Formula, System, Functional, Remark, "Upper bound on the total one-step unimolecular decomposition rate constant, as log10(k/s⁻¹), at 100 °C", "Upper bound on the total one-step unimolecular decomposition rate constant, as log10(k/s⁻¹), at 200 °C", "Upper bound on the total one-step unimolecular decomposition rate constant, as log10(k/s⁻¹), at 300 °C", "Upper bound on the total one-step unimolecular decomposition rate constant, as log10(k/s⁻¹), at 400 °C", "Lower bound on decomposition temperature T_dec, defined by a total one-step unimolecular rate of 0.01 s⁻¹ [°C]"
gaseous CH3N(CH3)CCH, 10 Pa in 100 Pa of N2, unimolecular rate theory on CCSD(T)//PBE0-D3(BJ), the same calculation in ωB97M-V missed its lab check on main-group rates; faster routes may be missing, -20.1, -11.9, -6.5, -2.9, 430